Simulation summary

Within rev-vdW-DF2, SiCl3N(C(CH3)(NCH3))(CH3) adsorbed on Ni/Si-terminated NiSi(010) (axes b < a < c) (remark: this method missed its lab check; a lower, chelated state may have been missed) is found to have an E_ad (negative = bound) of -1.66 eV and a formation energy, gas references CH₄, NH₃, SiH₄, HCl and H₂ of -0.20 eV. Within RPBE//rev-vdW-DF2, CH₃OH adsorbed on the Mo(110) surface with 2.3 preadsorbed acetylacetonate ligands per nm² (1.75 nm² cell, acac: acetylacetonate) (remark: the same calculation in rev-vdW-DF2 missed its lab check on clean surfaces; the layer has a lower arrangement that the search missed) is found to have an E_ad (negative = bound) of 0.08 eV. CH₂CCHCCH adsorbed on the Al-terminated NiAl(100) surface was studied in RPBE//rev-vdW-DF2 (remark: the same calculation in rev-vdW-DF2 missed its lab check), where its E_ad (negative = bound) equals -3.36 eV and its E_f (vs. CH₄(g), H₂(g)) equals 6.29 eV. Within RPBE//rev-vdW-DF2, NbI₅* on NbSi₂(101̄2) (Si-terminated) with 5.2 I per nm² pre-adsorbed (periodic surface cell of 1.53 square nanometres) (remark: the same calculation in rev-vdW-DF2 missed its lab check on clean surfaces; it may split as it lands) is found to have an E_ad (negative = bound) of 0.14 eV. Ir(CH₂CHCH₂)₃ on CH₂CHCH₂-precovered Ir(111) (3.1 CH₂CHCH₂/nm²) (periodic surface cell of 1.61 square nanometres) was studied in RPBE//rev-vdW-DF2 (remark: the same calculation in rev-vdW-DF2 missed its lab check on clean surfaces), where its E_ad (negative = bound) equals 1.82 eV and its adsorption energy difference from the bare surface (positive if weaker) equals 1.65 eV. Si₂Cl₆ adsorbed on NH₂/NH₃-terminated GaN(0001), 3 NH₂ and 1 NH₃ per 4 top Ga atoms (molecular adsorbate, areal density 0.95 nm⁻²) was studied in rev-vdW-DF2//r2SCAN+rVV10 (remark: not checked against measurements; the slab has an unscreened polarization field; at best metastable, as a reacted form is lower in r2SCAN+rVV10), where its energy of adsorption, negative when adsorption is favorable equals -0.43 eV. Within RPBE//rev-vdW-DF2, RuCl2(CO)3 adsorbed on Ru(0001) precovered with 11.8 Si per nm² (1.02 nm² cell) (remark: the same calculation in rev-vdW-DF2 missed its lab check on clean surfaces; the surface itself rearranges; an adsorbed state may be short-lived; it may split as it lands; the layer has a lower arrangement that the search missed) is found to have an E_ad (negative = bound) of -1.92 eV and an adsorption energy difference from the bare surface (positive if weaker) of 0.78 eV. Within r2SCAN+rVV10//rev-vdW-DF2, (CH3)2NNH2 adsorbed on Rh(111) precovered with 9.9 F per nm² (1.01 nm² cell) (remark: the same calculation in rev-vdW-DF2 missed its lab check on clean surfaces; the slab's lower magnetic state isn't used) is found to have an E_ad (negative = bound) of -3.23 eV and an adsorption energy difference from the bare surface (positive if weaker) of -1.25 eV.